## an isolated pair of neutral La and Ta atoms, lowest electronic state found
scalar-relativistic r²SCAN results
energy of the second-lowest electron configuration found relative to the lowest at r = 0.4 Å: 0.39 eV
energy of the second-lowest electron configuration found relative to the lowest at r = 0.7 Å: 0.02 eV
energy of the second-lowest electron configuration found relative to the lowest at r = 1.1 Å: 0.80 eV
energy of the second-lowest electron configuration found relative to the lowest at r = 1.2 Å: 0.23 eV
energy of the second-lowest electron configuration found relative to the lowest at r = 1.3 Å: 0.47 eV
energy of the second-lowest electron configuration found relative to the lowest at r = 1.4 Å: 0.02 eV

## amorphous indium gallium zinc oxide with an atomic ratio of In:Ga:Zn = 1:3:2, Ga atom (bonded to 4 O; 2.10 Å from the defect) at an O vacancy (charge +2; the missing O was bonded to 2 In, 1 Ga and 1 Zn; nearest metals Ga at 2.1 Å, In at 2.3 Å, Zn at 2.5 Å, In at 2.7 Å and Ga at 3.6 Å)
LAK on r²SCAN geometries results
remark: such values missed their lab check; a learned potential made the glass; includes a lasting rearrangement of the glass
⁷¹Ga quadrupolar coupling constant C_Q: 20.8 MHz

## isolated Al atom on suspended defect-free single-layer 2H-MoS₂, strained 6% biaxially in tension
r²SCAN+rVV10 results
remark: this method missed its lab check
maximum binding energy over all sites, relative to the free atom (positive = bound): 2.47 eV
ΔE_TS for atom permeation, referenced to the gas-phase atom: -1.15 eV
E_f at the lowest-energy site (μ_Al = bulk Al): 1.27 eV
E_f of the penetration transition state (μ_Al = bulk Al): 2.58 eV

## free pair of neutral aluminum and vanadium atoms, lowest state found, positive when the dipole vector (− to +) points toward V
scalar-relativistic r²SCAN results
μ(R = 0.45 Å): 4.98 D
μ(R = 0.5 Å): 4.76 D
μ(R = 0.6 Å): 3.84 D
μ(R = 0.7 Å): 2.22 D
μ(R = 0.8 Å): 2.00 D
μ(R = 0.9 Å): 1.85 D

## amorphous TiO2 with 4.1 OH per nm², reaction O-H* + Ru(tmm)(CO)3 → O-Ru(CO)3(tmm·H)* (Ru(tmm)(CO)3 = tricarbonyl(trimethylenemethane)ruthenium) at a full inhibitor layer of butylphosphonic acid (bound by BuPO3H2 + OH* → PC4H10O3* + H2O; 3.4 per nm²), 1.46 nm² cell
ωB97M-V//r²SCAN+rVV10 results
remark: not checked against measurements; from a constrained structure, not a true saddle; one patch of a glass that a learned potential made
transition-state level, with the zero of energy at the separated reactants: 5.43 eV
activation barrier from the adsorbed state: 6.22 eV

## a-HfO₂ slab with 6.7 surface OH per nm², reaction HfCl4 → HfCl3* + Cl* at a full inhibitor layer of ethanethiol (bound by EtSH + OH* → C2H5S* + H2O; 3.3 per nm²), 1.19 nm² surface unit cell
r²SCAN+rVV10 results
remark: one patch of a glass that a learned potential made
Bader atomic charge of the O atom taking part in the reaction, at the transition state: -1.31 e
Bader atomic charge of the Cl atom taking part in the reaction, at the transition state: -0.70 e

## gas-phase EI fragmentation pathway NHBr₂ + e⁻ → NHBr + Br⁺ + 2e⁻
ωB97M-V//ωB97X-D3(BJ) results
remark: not checked against measurements
thermodynamic threshold (T = 0 K): 13.29 eV

## diamond cubic Si (Fd-3m), Al on Si's site next to interstitial Cr, charge 0, spin 5/2, about C3v symmetry, nucleus: Si with 4 Si at 2.35 to 2.36 Å, 4.56 Å from the atom with the most spin, mean of 3 alike
PBEsol on HSE06 geometries results
remark: the isotropic part lacks core polarization
isotropic hyperfine interaction with the ²⁹Si nucleus: -4.04 MHz
²⁹Si anisotropic HFCC A_aniso (A∥ = A_iso + 2A_aniso): -0.15 MHz

## bare Pt(111), one impact of a neutral 14.3 eV Xe atom, incident at 45° from the normal, on a line that passes 0.70 Å from Pt at the top and 1.57 Å from Pt at the top, slab at 0 K
r²SCAN molecular dynamics results
remark: not checked against measurements; one trajectory, not a mean
E_kin(reflected Xe): 5.42 eV
kinetic energy of reflected xenon normalised to its impact energy (E/E_0): 37.9 %
θ_f (scattered Xe, from normal): 48 °
θ_scat of reflected Xe (measured from the incident direction): 92 °

## the gas-phase dissociation InMe2F → InMe2 + F
PBE0-D3(BJ)//ωB97X-D3(BJ) results
remark: not checked against measurements
0 K bond dissociation energy: 5.06 eV

## H-saturated 4H-SiC(112̄0), neutral B atom on C's site, surface cell area 1.07 nm²
HSE06-D3(BJ)//r²SCAN+rVV10 results
remark: r2SCAN+rVV10 missed its lab check
segregation energy from the fifth atomic layer to the top atomic layer (negative if favourable): -0.30 eV
segregation energy from the fifth atomic layer to the second atomic layer (negative if favourable): -0.09 eV
segregation energy from the fifth to the third atomic layer (negative if favorable): -0.03 eV
segregation energy from the fifth atomic layer to the fourth atomic layer (negative if favourable): -0.03 eV
segregation energy from the fifth atomic layer to the top atomic layer, with that site's H gone to the gas as ½ H2 (negative if favourable): 0.17 eV

## InGaZnO₄ (amorphous, quench rate = 270 K/ps), O atom (bonded to 1 In, 1 Ga and 1 Zn; 3.18 Å from the defect) at interstitial H (charge +1; as a hydroxyl; nearest metals Zn at 2.5 Å, Ga at 2.6 Å, In at 2.6 Å, Zn at 2.9 Å and In at 3.1 Å)
r2SCAN results
remark: not checked against measurements; a learned potential made the glass; without the cell's charged background, about 0.2 eV higher per unit of positive charge; with the core hole its sign may differ
ΔE_B(O 1s, initial state) with respect to the pristine-film O average: 0.19 eV
initial-state contribution to the O 1s binding energy shift, referenced to the same atom with no defect present: 0.19 eV